Calculated properties

- Sr2CaPd3Sb4 [P-4m2]: HSE06 electronic density of states near the Fermi level (within about 0.4 eV) 0.362 states/eV per atom
- TaIr8Al27 [C2/m], intermediate defect pair: r2SCAN+SOC electronic density of states near the Fermi level (within about 0.4 eV) 0.178 states/eV per atom
- Ti3Ru2Cu [P4/mmm], neutral Ti-on-Cu antisite, 24-atom cell: r2SCAN+SOC electronic density of states near the Fermi level (within about 0.4 eV) 0.777 states/eV per atom
- MnRu4FeGa2 [P4/mmm]: PBEsol electronic density of states near the Fermi level (within about 0.4 eV) 0.657 states/eV per atom, largest atomic spin magnetic moment 2.669 μ_B
- V3S4 [P6_3/m]: SCAN+rVV10 electronic density of states near the Fermi level (within about 0.4 eV) 0.497 states/eV per atom
- NbO [Pm-3m], W incorporated on the Nb sublattice (WNb), doped with 16.7% tungsten: HISS electronic density of states near the Fermi level (within about 0.4 eV) 0.290 states/eV per atom
- TaNi14Zn [P4/mmm], neutral Ni vacancy (site 4 of 5), 32-atom cell: r2SCAN electronic density of states near the Fermi level (within about 0.4 eV) 0.974 states/eV per atom, spin polarisation near the Fermi level -63.52 %, total spin magnetic moment of the cell 13.27 μ_B, largest atomic spin magnetic moment 0.914 μ_B
- Ag9Zn2Ga [P4/mmm]: PBEsol electronic density of states near the Fermi level (within about 0.4 eV) 0.292 states/eV per atom
- LaBiRu2O6 [Imm2]: r2SCAN electronic density of states near the Fermi level (within about 0.4 eV) 0.467 states/eV per atom, spin polarisation near the Fermi level -76.33 %, largest atomic spin magnetic moment 0.674 μ_B
- CaAgCu2Ni2 [Imm2]: TM electronic density of states near the Fermi level (within about 0.4 eV) 0.750 states/eV per atom
- CoPtB2 [C2/m]: SG4 electronic density of states near the Fermi level (within about 0.4 eV) 0.403 states/eV per atom
- SrIrZnO5 [C2/c], Ga incorporated on the Zn sublattice (GaZn), 1 of 4 replaced: r2SCAN electronic density of states near the Fermi level (within about 0.4 eV) 0.239 states/eV per atom, spin polarisation near the Fermi level -27.99 %, total spin magnetic moment of the cell 10.95 μ_B, largest atomic spin magnetic moment 1.216 μ_B
- MnCo2Bi3S6 [C2/m]: r2SCAN electronic density of states near the Fermi level (within about 0.4 eV) 0.323 states/eV per atom, spin polarisation near the Fermi level 46.75 %, largest atomic spin magnetic moment 3.761 μ_B
- ScFe5 [P6/mmm]: LDA+U+SOC electronic density of states near the Fermi level (within about 0.4 eV) 1.145 states/eV per atom, largest atomic spin magnetic moment 1.727 μ_B, largest magnitude of the atomic orbital moment μ_L 0.043 μ_B
- Nb3Sb [Pm-3n], Zr substituting for Nb, 1 in 24: PBEsol electronic density of states near the Fermi level (within about 0.4 eV) 0.808 states/eV per atom
- Zr2TiSi2 [P4/mbm], Sc incorporated on the Ti sublattice (ScTi), 1 of 6 replaced: r2SCAN-L electronic density of states near the Fermi level (within about 0.4 eV) 0.843 states/eV per atom